First-principles data

We ran DFT-PBE on a 2D form of HfS<sub>2</sub>Se<sub>2</sub>Zr and found that its electron affinity (EA) is 5.25 eV. When SiSn in P63mc is calculated with PET-OMAD-S (machine-learned potential), the atomic volume is 26.9 A^3/atom. We ran DFT-PBEsol on ZnO in Imm2 (under -4.5% of biaxial strain in the (110) plane) and found that its unit-cell parameter a is 3.078 Å, its unit cell dimension b is 3.370 Å and its c-axis lattice parameter is 4.353 Å. We ran DFT-r2SCAN on a neutral S interstitial in CuS2 in Pa-3 (24-atom cell) and found that its D(E) averaged from about 0.4 eV below to about 0.4 eV above E<sub>F</sub> is 0.414 states/eV per atom.